r²SCAN run on Cu2Yb (space group Imma) finished: permittivity at 633 nm (ε1) = -8.4, permittivity at 633 nm (ε2) = 16
r²SCAN run on Au2Co2Zr7 (space group Imm2) finished: permittivity at 633 nm (ε1) = -2.8, permittivity at 633 nm (ε2) = 20
r²SCAN run on Ga5MgPd2 (space group Immm) finished: permittivity at 633 nm (ε1) = -16, permittivity at 633 nm (ε2) = 26
r²SCAN run on As2NiY (space group P4/nmm) finished: permittivity at 633 nm (ε1) = -5.2, permittivity at 633 nm (ε2) = 12
r²SCAN run on B4HfMn (space group P6/mmm) finished: permittivity at 633 nm (ε1) = 4.5, permittivity at 633 nm (ε2) = 22
r²SCAN run on ScPtGe (space group Pnma) finished: permittivity at 633 nm (ε1) = 2.5, permittivity at 633 nm (ε2) = 13
r²SCAN+rVV10 run on Y2SnSb (space group Cmcm) finished: permittivity at 633 nm (ε1) = 9.7, permittivity at 633 nm (ε2) = 14
r²SCAN run on Ga2Mg8Pt (space group C2/m) finished: permittivity at 633 nm (ε1) = -16, permittivity at 633 nm (ε2) = 33
r²SCAN run on AlCuTi (space group Cmcm) finished: permittivity at 633 nm (ε1) = 0.69, permittivity at 633 nm (ε2) = 20
r²SCAN run on Ca6Pd5Zn (space group Immm) finished: permittivity at 633 nm (ε1) = -11, permittivity at 633 nm (ε2) = 7.8
r²SCAN run on Au4CaIn5 (space group C2/m) finished: permittivity at 633 nm (ε1) = -20, permittivity at 633 nm (ε2) = 23
r²SCAN run on CrNi2Rh (space group P4/mmm) finished: permittivity at 633 nm (ε1) = -1.3, permittivity at 633 nm (ε2) = 47
r²SCAN run on Ni3SiY4 (space group Pmm2) finished: permittivity at 633 nm (ε1) = -4.5, permittivity at 633 nm (ε2) = 19
r²SCAN run on MgPt3 (space group Cmmm) finished: permittivity at 633 nm (ε1) = -11, permittivity at 633 nm (ε2) = 14
r²SCAN run on Ca2Ge4PtRh3 (space group P-4m2) finished: permittivity at 633 nm (ε1) = -8.7, permittivity at 633 nm (ε2) = 10
r²SCAN run on Co (space group P6/mmm) finished: permittivity at 633 nm (ε1) = -17, permittivity at 633 nm (ε2) = 30